Within AM05, In2Ag12AlGa (I4/mmm, #139) is found to have a density of states within about 0.4 eV of the Fermi level of 0.302 states/eV per atom. Within DFT (PBEsol), the neutral N interstitial in YCu3Al2 (P6/mmm, #191) (simulation box of 36 atoms) is found to have a density of states within about 0.4 eV of the Fermi level of 0.419 states/eV per atom.